Computed values

Q: What does RPBE//r2SCAN+rVV10 give for anatase-phase TiO2(001) slab, originally clean, partially S-exchanged (7.0 O per nm² replaced) (1.28 nm² cell) (remark: the starting surface has a lower form)?
A: The shift of the vacuum level from the unmodified surface (against the potential deep in the slab) is 1.37 eV.

Task: estimate the r2SCAN+rVV10 result for tetragonal SrTiO3(001) with TiO2 termination, initially bare, after exchange of 2.5 O/nm², each for 2 Br (1.21 nm² cell) (remark: a rebuilt layer, which a real surface needn't reach).
Answer: shift of the vacuum level from the unmodified surface (against the potential deep in the slab) 1.50 eV